{"formula": "alpha-strontium disilicide", "xc": "r2SCAN", "mean Bader effective charge QB of Sr [e]": 1.38, "mean Bader effective charge QB of Si [e]": -0.69}
{"formula": "Sr2Ag3Ga2", "sg": "Cmcm", "xc": "r2SCAN", "mean Bader effective charge QB of Sr [e]": 1.37, "mean Bader effective charge QB of Ag [e]": -0.76, "mean Bader effective charge QB of Ga [e]": -0.23}